ordered MnSe0.75Te0.25 (Pmm2), -2.4% uniaxial strain along [100] by DFT-PBE -> net magnetic moment μ 0.00 μ_B/atom
L10 MnNi, at 9 GPa by DFT-PBEsol -> net magnetic moment μ 0.00 μ_B/atom
NbFeCo3Cu3 (P-4m2), -3.6% uniaxial strain along [001] by DFT-PBEsol -> net magnetic moment μ 0.56 μ_B/atom
NbVO4 (I41md) by DFT-PBE -> net magnetic moment μ 0.33 μ_B/atom
FeZnTe2 (R3m) by DFT-PBE (remark: not the ground state) -> net magnetic moment μ 0.84 μ_B/atom
VO (R-3m), -1% uniaxial strain along [0001] by mBJ -> net magnetic moment μ 0.00 μ_B/atom
Pd2Co2GeSi (P-6m2) by DFT (r2SCAN) (remark: not the ground state; doubtful) -> net magnetic moment μ 0.52 μ_B/atom
V2O2Te (I41md) by DFT-PBEsol -> net magnetic moment μ 0.56 μ_B/atom
CoNi3B2 (Fmm2) by DFT-PBEsol -> net magnetic moment μ 0.14 μ_B/atom
Mn3Co6Ga2Si (I4/mmm), +1% biaxial strain in the (001) plane by DFT-PBEsol -> net magnetic moment μ 1.09 μ_B/atom
KMn2As2O8 (R-3) by PBE+U -> net magnetic moment μ 0.69 μ_B/atom
FeNiB2 (Amm2), +1% biaxial strain in the (001) plane by DFT-PBE -> net magnetic moment μ 0.25 μ_B/atom
Pt3Fe (Pm-3m), on the lattice of Ni3Fe by DFT-PBEsol -> net magnetic moment μ 0.73 μ_B/atom; vs measured: unstrained Pt3Fe (disordered, Fm-3m): saturation moment per atom = 1 μB (disordered by plastic deformation, 24.9 at.% Fe)
SrBeTiPb2 (P4/nmm) by MS2 (remark: doubtful) -> net magnetic moment μ 0.38 μ_B/atom
CuIn2Al3O8 (Cm), -0.8% biaxial strain in the (001) plane by DFT-PBE -> net magnetic moment μ 0.01 μ_B/atom
CuZr (Pm-3m) by DFT-PBEsol (remark: doubtful) -> net magnetic moment μ 0.11 μ_B/atom